Within HSE03, a (0001)-oriented film of CoCu$_4$ (slab thickness ca. 10 Å, Miller indices {111} referred to the underlying cubic lattice) is found to have a calculated band gap of 0.00 eV.

Within r2SCAN meta-GGA, Ta2Pd4Ag3 [C2/m] is found to have a calculated band gap of 0.00 eV.

Within HSE06+D3, a two-dimensional structure of Bi$_2$Sb$_4$SeTe$_8$ [Cm, monoclinic] (1-layer slab) is found to have a calculated band gap of 1.14 eV.

Within PBEsol+DMFT, MoMn$_2$Al [Fm$\bar{3}$m, cubic] is found to have a calculated band gap of 0.00 eV.

Within r2SCAN meta-GGA, the (100) facet of CaMgIn [P4/nmm, tetragonal] (d$_{slab}$ = 13.4 Å) is found to have a calculated band gap of 0.00 eV.

The (010) surface of CdHg2Te3 [Cc] (20.7 Å film) was studied in HSE06 hybrid DFT, where its calculated band gap equals 0.92 eV.

The (110) facet of Hf$_5$Fe$_4$Zn [P4/mmm, tetragonal] (d$_{slab}$ = 4.4 Å) was studied in r2SCAN meta-GGA, where its calculated band gap equals 0.00 eV.

The (010) facet of LiPoO$_2$Br [P2$_1$/m, monoclinic] (d$_{slab}$ = 4.1 Å) was studied in r2SCAN+rVV10, where its calculated band gap equals 3.21 eV.

Within HSE06 hybrid DFT, the (001) facet of CaSn$_2$Bi$_2$ [Cmcm, orthorhombic] (d$_{slab}$ = 9.2 Å) is found to have a calculated band gap of 0.00 eV.

The (010) facet of Ti$_2$Ta$_2$Zn [Fmmm, orthorhombic] (d$_{slab}$ = 8.7 Å) was studied in HSE06 hybrid DFT, where its calculated band gap equals 0.00 eV.

Within r2SCAN meta-GGA, Ba3Sr3Mg2 [Immm] is found to have a calculated band gap of 0.00 eV.

The (100) facet of beta-NaFeO2-type lithium thioindate (d$_{slab}$ = 10.3 Å) was studied in GW (G₀W₀@r2SCAN), where its calculated band gap equals 3.96 eV. As measured, bulk LiInS2 (Pna21) has a band gap of 3.56 eV (298 K).